DFT results

Q: What does r²SCAN on HSE06 geometries give for the B–C complex (B_Si–Cᵢ) in diamond cubic elemental silicon (charge 0, spin 1/2, about C2v symmetry, nucleus: Si with 4 Si at 2.34 to 2.36 Å, 6.57 Å from the atom with the most spin, mean of 4 alike) (remark: rough, as it's sensitive to the k-mesh; the isotropic part lacks core polarization)?
A: The isotropic ²⁹Si hyperfine parameter A_iso is -5.90 MHz and the ²⁹Si anisotropic hyperfine parameter b (with A∥ = a + 2b) is -0.42 MHz.